r²SCAN predicts that TlV$_{5}$S$_{8}$ (thallium vanadium sulfide) in Cm has a vibrational free energy (50 K) of 42 meV/atom, a vibrational free energy (100 K) of 39 meV/atom, a vibrational free energy (200 K) of 24 meV/atom, a vibrational free energy (298 K) of 0.0 meV/atom, a vibrational free energy (600 K) of -115 meV/atom and a vibrational free energy (1000 K) of -326 meV/atom.

r2SCAN+rVV10 gives LaBiSe3 in P21/m a vibrational free energy (50 K) of 19 meV/atom, a vibrational free energy (100 K) of 12 meV/atom, a vibrational free energy (200 K) of -15 meV/atom, a vibrational free energy (298 K) of -55 meV/atom, a vibrational free energy (600 K) of -221 meV/atom and a vibrational free energy (1000 K) of -500 meV/atom.

r²SCAN predicts that EuCuP in P63/mmc has a vibrational free energy (50 K) of 30 meV/atom, a vibrational free energy (100 K) of 26 meV/atom, a vibrational free energy (200 K) of 6 meV/atom, a vibrational free energy (298 K) of -25 meV/atom, a vibrational free energy (600 K) of -163 meV/atom and a vibrational free energy (1000 K) of -404 meV/atom.

r2SCAN+U predicts that BaMn$_{3}$O$_{14}$P$_{4}$ in P2$_{1}$/c has a vibrational free energy (50 K) of 87 meV/atom, a vibrational free energy (100 K) of 86 meV/atom, a vibrational free energy (200 K) of 77 meV/atom, a vibrational free energy (298 K) of 62 meV/atom, a vibrational free energy (600 K) of -17 meV/atom and a vibrational free energy (1000 K) of -173 meV/atom.

r²SCAN gives CrVS$_{3}$ (chromium vanadium sulfide) in P2$_{1}$/m a vibrational free energy (50 K) of 47 meV/atom, a vibrational free energy (100 K) of 45 meV/atom, a vibrational free energy (200 K) of 34 meV/atom, a vibrational free energy (298 K) of 14 meV/atom, a vibrational free energy (600 K) of -88 meV/atom and a vibrational free energy (1000 K) of -281 meV/atom.

r2SCAN+rVV10 predicts that ordered AuSe$_{0.5}$S$_{0.5}$ in Cm has a vibrational free energy (50 K) of 29 meV/atom, a vibrational free energy (100 K) of 22 meV/atom, a vibrational free energy (200 K) of -3 meV/atom, a vibrational free energy (298 K) of -38 meV/atom, a vibrational free energy (600 K) of -189 meV/atom and a vibrational free energy (1000 K) of -449 meV/atom.

r2SCAN+rVV10 predicts that AlCrS$_{3}$ (aluminum chromium sulfide) in Cmc2$_{1}$ has a vibrational free energy (50 K) of 51 meV/atom, a vibrational free energy (100 K) of 49 meV/atom, a vibrational free energy (200 K) of 39 meV/atom, a vibrational free energy (298 K) of 19 meV/atom, a vibrational free energy (600 K) of -79 meV/atom and a vibrational free energy (1000 K) of -268 meV/atom.

r2SCAN+rVV10 predicts that ordered Mg$_{0.75}$Hg$_{0.25}$Se in P$\bar{4}$3m has a vibrational free energy (50 K) of 30 meV/atom, a vibrational free energy (100 K) of 25 meV/atom, a vibrational free energy (200 K) of 2 meV/atom, a vibrational free energy (298 K) of -31 meV/atom, a vibrational free energy (600 K) of -174 meV/atom and a vibrational free energy (1000 K) of -424 meV/atom.

r²SCAN gives SnTaO3 in C2 a vibrational free energy (50 K) of 61 meV/atom, a vibrational free energy (100 K) of 58 meV/atom, a vibrational free energy (200 K) of 44 meV/atom, a vibrational free energy (298 K) of 23 meV/atom, a vibrational free energy (600 K) of -79 meV/atom and a vibrational free energy (1000 K) of -270 meV/atom.

r²SCAN gives Sr$_{3}$Au$_{2}$ intermetallic in R$\bar{3}$ a vibrational free energy (50 K) of 12 meV/atom, a vibrational free energy (100 K) of 1 meV/atom, a vibrational free energy (200 K) of -35 meV/atom, a vibrational free energy (298 K) of -84 meV/atom, a vibrational free energy (600 K) of -278 meV/atom and a vibrational free energy (1000 K) of -596 meV/atom.

r2SCAN+rVV10 predicts that AgInSbSe$_{4}$ in Imma has a vibrational free energy (50 K) of 20 meV/atom, a vibrational free energy (100 K) of 13 meV/atom, a vibrational free energy (200 K) of -15 meV/atom, a vibrational free energy (298 K) of -54 meV/atom, a vibrational free energy (600 K) of -219 meV/atom and a vibrational free energy (1000 K) of -498 meV/atom.

r²SCAN gives Ge$_{3}$Na$_{2}$P$_{3}$ in C2/m a vibrational free energy (50 K) of 37 meV/atom, a vibrational free energy (100 K) of 33 meV/atom, a vibrational free energy (200 K) of 16 meV/atom, a vibrational free energy (298 K) of -11 meV/atom, a vibrational free energy (600 K) of -137 meV/atom and a vibrational free energy (1000 K) of -362 meV/atom.

r²SCAN gives Mg3Si9B36C in R3m a vibrational free energy (50 K) of 113 meV/atom, a vibrational free energy (100 K) of 113 meV/atom, a vibrational free energy (200 K) of 109 meV/atom, a vibrational free energy (298 K) of 102 meV/atom, a vibrational free energy (600 K) of 53 meV/atom and a vibrational free energy (1000 K) of -61 meV/atom.

r2SCAN+rVV10 gives K$_{3}$P$_{11}$ (potassium phosphide) in Pbcn a vibrational free energy (50 K) of 44 meV/atom, a vibrational free energy (100 K) of 41 meV/atom, a vibrational free energy (200 K) of 24 meV/atom, a vibrational free energy (298 K) of -1 meV/atom, a vibrational free energy (600 K) of -120 meV/atom and a vibrational free energy (1000 K) of -335 meV/atom.

r²SCAN predicts that MgHfO$_{3}$ (magnesium hafnium oxide) in R3c has a vibrational free energy (50 K) of 68 meV/atom, a vibrational free energy (100 K) of 67 meV/atom, a vibrational free energy (200 K) of 60 meV/atom, a vibrational free energy (298 K) of 45 meV/atom, a vibrational free energy (600 K) of -36 meV/atom and a vibrational free energy (1000 K) of -198 meV/atom.

r²SCAN gives rhombohedral GaLaO$_{3}$ a vibrational free energy (50 K) of 58 meV/atom, a vibrational free energy (100 K) of 56 meV/atom, a vibrational free energy (200 K) of 46 meV/atom, a vibrational free energy (298 K) of 27 meV/atom, a vibrational free energy (600 K) of -68 meV/atom and a vibrational free energy (1000 K) of -251 meV/atom.